r2SCANh run on BaGaAlSe4 (P4/nbm), +1.5% biaxial strain in the (001) plane, other dimensions held finished: calculated E_g^dir = 3.233 eV
HSE06 hybrid DFT run on LiPtSiY (F-43m, no. 216) finished: calculated E_g^dir = 1.783 eV
r2SCAN-L run on CuAu-ordered Ga0.5Al0.5N, +3.38% shear strain between [100] and [001] finished: calculated E_g^dir = 2.965 eV
HSE06 hybrid DFT run on Pb5S2Se2Te (R3m) finished: calculated E_g^dir = 0.738 eV
HSE06 hybrid DFT run on Se5Sn4Sr (Immm, no. 71), -3% uniaxial strain along [010], other dimensions held finished: calculated E_g^dir = 0.374 eV
DD-RSH-CAM run on ordered Mg0.8Hg0.2O (I4/m, no. 87) finished: calculated E_g^dir = 4.517 eV
HSE06 hybrid DFT run on Ga5As4Sb (R3m) finished: calculated E_g^dir = 0.442 eV
HISS+SOC run on MoSSe (Cm, no. 8), +2.25% biaxial strain in the (100) plane finished: calculated E_g^dir = 1.543 eV
HSEsol run on Ca2N3Ta (C2/c, no. 15) finished: calculated E_g^dir = 2.748 eV, direction-averaged hole mass m_h (harmonic mean) = 0.526 m_e, G_Hill = 59.25 GPa, E_Hill = 155.0 GPa, Voigt-Reuss-Hill Poisson ratio ν_VRH = 0.308, isotropic aggregate V_P = 6.173 km/s
DFT (PBEsol) run on Li2CdSnSe2Te2 (C2) finished: calculated E_g^dir = 0.947 eV
HSE06 hybrid DFT run on Hf2PtS10Sn2 (P-3m1, no. 164) finished: calculated E_g^dir = 2.215 eV, direction-averaged hole mass m_h (harmonic mean) = 2.695 m_e
HSE06+D3 run on CClF3 (Cmc2_1, no. 36), at 6 GPa finished: calculated E_g^dir = 8.789 eV